Simulation summary

When Al$_{2}$Ga$_{4}$Ca$_{3}$ (C2/m) is calculated with PBEsol, the elastic Debye temperature is 362.4 K.

We ran LDA on SnBa$_{6}$GeO$_{2}$ (Fm$\bar{3}$m) and found that its elastic Debye temperature is 234.2 K.